Calculated properties

formula	space group	case	method	remark	result
gas-phase reaction HfPhCl3 → HfCl3 + Ph	-	-	a collision-limit estimate on PBE0-D3(BJ)	not checked against measurements	common logarithm of an upper bound on the high-pressure-limit rate constant in s⁻¹ at 200 °C -20.6; common logarithm of an upper bound on the high-pressure-limit rate constant in s⁻¹ at 300 °C -13.8; common logarithm of an upper bound on the high-pressure-limit rate constant in s⁻¹ at 400 °C -9.0
Ti(N(CH3)2)2Cl adsorbed on Al-terminated Al3Ti(110)	-	-	optB88-vdW//rev-vdW-DF2	the same calculation in rev-vdW-DF2 missed its lab check	E_form (ref. Ti(s), CH4(g), NH3(g), HCl(g), H2(g)) -0.85 eV
monoclinic ZrO2	P21/c, #14	beryllium-for-zirconium substitution (Be_Zr), ground-state configuration in each charge state	DD-r²SCAN	not checked against measurements	lowest eigenvalue of the elastic dipole tensor in charge state -2, with the Fermi level at the VBM (positive for lattice expansion) -2.2 eV; P2 (principal elastic dipole components ordered P1 ≤ P2 ≤ P3, positive = expansive), q = -2, EF = E_VBM 3.6 eV; largest principal value of the elastic dipole tensor in charge state -2 with the Fermi level at the VBM (positive for lattice expansion) 11.6 eV
gaseous TiCl3(OtBu)⁻	-	doublet, anion of: (tert-butoxo)trichlorotitanium	ωB97X-D3(BJ)	-	zero-point energy 3.526 eV
gas-phase ZrCl4(C2H4) fragmenting into ZrCl3(C2H4) and atomic chlorine	-	-	B2GP-PLYP-D3(BJ)//ωB97X-D3(BJ)	not checked against measurements	bond dissociation energy at 0 K 4.06 eV
reaction CpH* → (Cp)* + H* on Si-terminated IrSi(011) (axes b < a < c)	-	-	r²SCAN+rVV10//rev-vdW-DF2	the same calculation in rev-vdW-DF2 missed its lab check	ETS − EIS, with the adsorbed reactant as initial state 1.04 eV; transition-state level on the energy profile, with the gas-phase reactant as zero -1.23 eV
Cu	Fm-3m, #225	cleavage fracture on a (111) plane decorated with Te_Cu substitutional defects, 4.52 Te atoms/nm² (1 per 4 primitive surface cells), charge-neutral supercell, cleaved between atomic layers 2.06 Å apart	r²SCAN	-	tensile stress across the cleavage plane when rigidly opened by 0.25 Å 10.9 GPa; tensile stress across the cleavage plane when rigidly opened by 0.45 Å 12.8 GPa; tensile stress across the cleavage plane when rigidly opened by 0.65 Å 12.0 GPa; tensile stress across the cleavage plane when rigidly opened by 0.9 Å 9.85 GPa; tensile stress across the cleavage plane when rigidly opened by 1.4 Å 5.71 GPa; tensile stress across the cleavage plane when rigidly opened by 2.2 Å 2.17 GPa
perovskite (SrHfO3)_8 containing 6 substitutional Ca at Sr positions	-	SQS, no configurational averaging, zero stress, space group: P21/m	r²SCAN+rVV10	not checked against measurements	mean bond distance around Ca 2.466 Å; min. Ca bond length 2.331 Å; ECoN(Ca) 6.5; maximum Ca displacement from the ideal position 0.30 Å; mean bond distance around Sr 2.581 Å; min. Sr bond length 2.438 Å
zincblende InP	-	molybdenum at an interstitial site (Mo_i), using elemental reference phases for the atomic chemical potentials	rev-vdW-DF2 with HSE06 band edges	a lower state may be missing; not checked against measurements	energy of defect formation with the Fermi level at the gap centre 3.75 eV; ground-state defect charge for EF − EV = Eg/2 1 e
amorphous In-Ga-Zn oxide (In:Ga:Zn = 1:3:6)	-	O atom (neighbours Ga at 1.83 Å (which has 4 O), Zn at 1.94 Å (4 O), In at 2.18 Å (5 O)), defect-free, quenched sample 3	r²SCAN	not checked against measurements; a learned potential made the glass	O 1s XPS binding energy shift (initial-state approximation) referenced to the mean of all O sites in the defect-free film -0.09 eV
α-cristobalite SiO2(101) surface with 2.4 OSi(CH3)3 and 2.4 OH groups per nm²	-	surface Si atom (bonded to O and 2 C, and to Cl of the adsorbate; 1.4 Å below the adsorbate-free surface's top heavy atom) beside reacted BCl3 (split into CH3BCl2 (with CH3 from the slab, with no bond to the surface) and Cl (on Si)), at a coverage of 0.61/nm²	HSE06 ΔSCF on r²SCAN+rVV10 geometries	its lab check passed, but had no case like this; one of several forms of this termination; other products may be lower	Si 2p3/2 BE (vs. E_vac of the adsorbate-free surface, one-point calibration to experiment) 106.71 eV; Si 2p3/2 relative binding energy (substrate line set to zero) -1.16 eV
gas-phase ion-pair formation e⁻ + SiH(vinyl) → SiH⁺ + C2H3⁻ + e⁻	-	-	PBE0-D3(BJ)//ωB97X-D3(BJ)	not checked against measurements	thermochemical threshold at 0 K 11.08 eV
substitutional N at the O site in amorphous In2O3	-	at an O position whose bonds to In were 2.06, 2.13, 2.21 and 2.44 Å long before the defect was created	HISS	a learned potential made the glass; not checked against measurements, and a related check on crystals missed; a single hole may be bound too weakly; one site in one model	transition level ε(1+/0) measured down from the CBM 0.46 eV; transition level ε(0/1-) measured down from the CBM 1.02 eV; transition level ε(1+/0) measured from the VBM 2.37 eV; transition level ε(0/1-) measured from the VBM 1.81 eV
one additional Ru atom in an sp²-bonded amorphous BN network	-	charge q = -1, EF − E_VBM = Eg/2, mean of the per-cell minimum-energy sites	r²SCAN	not checked against measurements; the glass is a bond-switching model; the glass settled further in some cells	dissolution energy relative to bulk Ru 2.79 eV; solution energy relative to a free Ru atom -3.49 eV
reaction Mo(N(CH3)2)* + O* → Mo(CH3NCH2)* + OH* on Mo(321)	-	-	harmonic transition-state theory on RPBE//rev-vdW-DF2	-	log₁₀(k1/s⁻¹), forward step, per site with θ = 1 for each adsorbed reactant, T = 200 °C -2.0; log₁₀(k1/s⁻¹), forward step, per site with θ = 1 for each adsorbed reactant, T = 300 °C 0.5; log₁₀(k1/s⁻¹), forward step, per site with θ = 1 for each adsorbed reactant, T = 400 °C 2.2; log₁₀(k_−1/s⁻¹), reverse step, per site with θ = 1 for each reacting adsorbate, T = 300 °C 0.4
bare W(110)	-	bis(ethylbenzene)molybdenum adsorbed on a full inhibitor layer of trimethoxy(propyl)silane (bound by Si(nPr)(OMe)3 → SiC5H13O2* + CH2O* + ½ H2; 2.0 per nm²), less one molecule per cell,, 1.48 nm² cell	transition-state theory on optB88-vdW//r²SCAN+rVV10	not checked against measurements; the reference layer relaxed to a lower form; with estimated vibrations	Arrhenius activation energy Ea,des for desorption of the intact molecule, T = 250 °C 1.31 eV; log10 of the rate constant for non-dissociative desorption in s⁻¹ at 150 °C 4.3; log10 of the rate constant for non-dissociative desorption in s⁻¹ at 250 °C 7.3; log10 of the rate constant for non-dissociative desorption in s⁻¹ at 350 °C 9.3